Crystal  Case  Functional  Remark  Result
amorphous carbon-doped silicon oxide (SiCOH) with a methyl/Si molar ratio of one third (represented by Si₃₀C₁₀O₅₅H₃₀)  one He atom, at the bottleneck of one cell, in a ring of 13 Si and 13 O atoms, centered 1.6 Å from the nearest atom of the unperturbed glass, shortest contact He–H 2.15 Å  r2SCAN+rVV10  the glass is a bond-switching model  hopping distance for the barrier crossing 5.1 Å; maximum displacement of any glass atom between the initial and final states of the hop 0.1 Å; hopping barrier for that one jump from its shallower minimum, using coarser settings 0.16 eV; saddle-point energy of that single hop relative to its lower-energy endpoint (lower-precision settings) 0.20 eV
hydroxyl-covered monoclinic ZrO₂(1̄11) with a bridging OH density of 4.5 × 10¹⁴ cm⁻²  C atom (in CH3S; bonded to 3 H and S) of reacted MeSH (split into CH3S (on Zr) and H (on O)), areal coverage of 0.75 per square nanometer  r2SCAN on r2SCAN+rVV10 geometries  other products may be lower  C Bader charge (ground state) -0.11 e; C Bader charge (core-hole state, incl. hole charge) -1.12 e; extra electrons in the adsorbate's Bader volumes with the core hole relative to the ground state (overestimate of charge transfer) 0.19